DFT results

At the HSE06-D3(BJ)//r2SCAN+rVV10 level, bis(cyclopentadienyl)dimethylhafnium adsorbed on amorphous SiO2 with 4.1 OH per nm² (1.45 nm² cell) (remark: not checked against measurements; one patch of a glass that a learned potential made; the slab has a lower form) shows a molecular adsorption energy (negative if bound) of -1.35 eV.

At the PBEsol level, Ta (Im-3m) (in uniaxial strain normal to (100), lateral lattice held) (remark: past the first instability in r2SCAN) shows a true stress in tension at 21% strain of 31.5 GPa, a true stress in tension at 24% strain of 33.2 GPa, a true stress in tension at 27% strain of 34.0 GPa, a true stress in tension at 30% strain of 34.5 GPa, a true stress in tension at 33% strain of 34.4 GPa and a true stress in tension at 36% strain of 34.2 GPa.

At the r2SCAN+rVV10 level, a free-standing rutile (P42/mnm) TiO₂(101) slab with 6 cation layers (2×1 cell, with 2 NH3 taken up on each face per 50 Å² cell) (remark: not checked against measurements; sensitive to the arrangement of H) shows a size of the vacuum-level shift from one face to the other of 0.00 eV and a shift in bulk-based ionization potential from the bare-slab value (averaged over both surfaces) of -2.26 eV.

According to r2SCAN on PBEsol geometries, randomly placed Cl atoms on C sites in WC (P-6m2) (5.9 per 100 lattice sites, or 12% of the C sites) has a density of states at the Fermi level of 0.24 states/(eV atom).

At the rev-vdW-DF2 level, the dissociation of cyclo[CH(SiH₃)CHCHCHCH]* into cyclo[CH(SiH₂)CHCHCHCH]* and H* on the Si-terminated (011) surface of MnP-type RhSi (axes b < a < c) (remark: not checked against measurements; a pose with a barely broken bond is lower) shows a reaction energy at infinite separation of the adsorbed species of -1.01 eV.

At the rev-vdW-DF2//r2SCAN+rVV10 level, H₂O adsorbate on a clean amorphous InGaZnO₄ substrate (coverage 0.86 per nm², intact) (remark: not checked against measurements; one small patch, and a learned potential made the glass; at best metastable, as a reacted form is lower in r2SCAN+rVV10) shows an E_ads (negative for stable adsorption) of -1.26 eV.

According to PBE0-D3(BJ)/SMD//B3LYP-D4 with no outer waters, the formation of [TeO(HO₂)₃(OH)₂]⁻ and H₂O from [TeO(HO₂)₂(OH)₃]⁻ and H₂O₂ in aqueous media (ligand, in any protonation state: peroxide) (remark: not checked against measurements, and ωB97M-V/SMD's mean absolute error on binding constants is 8.1 log units) has a decimal logarithm of the equilibrium constant K at 25 °C of -2.8.

At the rev-vdW-DF2 level, Hf substituting for one Rh atom 2.2 Å beneath the stepped Rh(211) surface shows a height of the hafnium atom over the uppermost atoms of the pristine surface of -2.14 Å, a Hf off-centering distance of 0.10 Å, a minimum Hf–Rh interatomic distance of 2.61 Å, a net Bader charge of Hf of 1.59 e and a maximum atomic displacement d_max in the host of 0.09 Å.

According to PBEsol, a 4-atom Ta cluster on monolayer WSe2 (lowest form found, unreacted with the surface) (remark: the same calculation in r2SCAN+rVV10 missed its lab check) has an energy per atom above the bulk-metal reference of 3.40 eV and an energy released per atom on forming the adsorbed cluster from free gas-phase atoms (positive if exothermic) of 5.53 eV.

At the r²SCAN level, fluorite AuAl2(110) under a thin melt-quenched SiO2 layer (layer of 39 atoms per nm², mean of 2 samples, 153 Å² surface cell) (remark: a learned potential made the layer; the bare face reconstructs in this cell) shows a mean Al-O bond length at the interface with the substrate, added-atom bonds only of 1.87 Å, a mean Al-Si bond length at the interface with the substrate, added-atom bonds only of 2.67 Å and a mean Au-Si bond length at the interface with the substrate, added-atom bonds only of 2.46 Å.

According to r2SCAN ΔSCF on r2SCAN+rVV10 geometries, a surface Hf atom (bonded to 5 O, and to 2 O of the adsorbate; 1.1 Å below the adsorbate-free surface's top heavy atom) beside reacted acetic acid (split into C2H3O (on Hf and O) and OH (on Hf)) on clean m-HfO₂(001) (coverage 0.95 per nm²) (remark: its lab check passed, but had no case like this; the surface is metastable, as it has a lower form; other products may be lower; less sure for a transition metal in a compound) has a ΔBE(Hf 4f7/2) vs. the substrate peak of 0.15 eV, a ΔBE_initial(Hf 4f7/2) vs. substrate peak of -0.05 eV and a final-state component of the Hf 4f7/2 CLS (referenced to the substrate line) of 0.20 eV.

At the PBEsol level, Au₂InGa₂ (P6₃/mmc, No. 194) (remark: not checked against measurements) shows a SF, summed over both spins of 25.6 Å⁻², a vF (Fermi-surface average) of 10.2 ×10⁵ m/s and a density of states at the Fermi level of 0.360 states/(eV atom).